Computed values

Ti2S3Te in P3m1, trigonal
functional: PBE+D3(BJ)
enthalpy of formation: -1.10 eV per atom

Ba2SrHf3O9 in Cmmm
functional: DFT-PBE
remark: doubtful
enthalpy of formation: -3.31 eV per atom

GaInAsSb in R3m, rhombohedral
functional: DFT-PBEsol
enthalpy of formation: -0.17 eV per atom

YBaCuFeO5 in P4mm, tetragonal
functional: DFT-PBE
remark: doubtful: it includes the strain energy of another functional's geometry
enthalpy of formation: -2.06 eV per atom

cubic perovskite CaNbO3
functional: MACE-MPA-0 (machine-learned potential)
enthalpy of formation: -2.80 eV per atom

SnSi5 in P3m1, trigonal
functional: PBE+D2
remark: doubtful: it includes the strain energy of another functional's geometry
enthalpy of formation: 0.10 eV per atom

half-Heusler CaAuBi
functional: DFT-PBEsol
enthalpy of formation: -0.75 eV per atom

Ni2Cu9Ga2Sb in Amm2
functional: DFT-PBE
enthalpy of formation: -0.05 eV per atom

Tl4ClBr3 in Cmmm, orthorhombic
functional: PET-MAD-S 1.6 (machine-learned potential)
enthalpy of formation: -1.11 eV per atom

Cr2Ti2C3Si in P3m1
functional: SevenNet-0 (machine-learned potential)
enthalpy of formation: -0.47 eV per atom

K3RbSeTe4 in Imm2, orthorhombic
functional: DFT (LDA)
remark: doubtful: it includes the strain energy of another functional's geometry
enthalpy of formation: -0.55 eV per atom

CsHgSe in Cmcm, orthorhombic
functional: DFT-PBE
remark: doubtful: it includes the strain energy of another functional's geometry
enthalpy of formation: -0.46 eV per atom

Ta2VN3 in P-6
functional: LAK
remark: doubtful: it includes the strain energy of another functional's geometry
enthalpy of formation: -1.18 eV per atom

GaAl3P2As2 in R3m, rhombohedral
functional: PET-OMAD-S (machine-learned potential)
enthalpy of formation: -0.46 eV per atom

In4PAs2Sb in P3m1, trigonal
functional: PET-MAD-S 1.6 (machine-learned potential)
enthalpy of formation: -0.31 eV per atom

LiEuSn in P63mc, hexagonal
functional: PBE+U
enthalpy of formation: -0.51 eV per atom

Mg2CdZnSe4 in Pm, monoclinic
functional: MACE-MPA-0 (machine-learned potential)
enthalpy of formation: -0.96 eV per atom

CuIn in R-3m, rhombohedral
functional: DFT-PBEsol
enthalpy of formation: 0.16 eV per atom

AgGaTe2 in R3m
functional: PET-MAD-S 1.6 (machine-learned potential)
remark: doubtful: it includes the strain energy of another functional's geometry
enthalpy of formation: 0.02 eV per atom
lab value: AgGaTe2 (I-42d): formation enthalpy = -119.6 kJ/mol, or -0.3099 eV/atom (298 K, EMF)

Ni2AuSn in Fm-3m, cubic
functional: DFT-PBE
enthalpy of formation: -0.10 eV per atom

CdZnGe4O10 in Amm2
functional: DFT-PBEsol
enthalpy of formation: -1.56 eV per atom

Cd6S3Se2Te in P31m, trigonal
functional: PBE+D3(BJ)
remark: doubtful: it includes the strain energy of another functional's geometry
enthalpy of formation: -0.56 eV per atom

ZrVSi2 in P21/m, monoclinic
functional: WC
enthalpy of formation: -0.64 eV per atom

Y2In3GaN6 in Cm, monoclinic
functional: PET-MAD-S 1.6 (machine-learned potential)
enthalpy of formation: -0.67 eV per atom